Calculated properties

Si: the Si(001) surface with 1 Al and 3 N added, structure 9cc9ff by PBEsol → E − E_initial 0.12 eV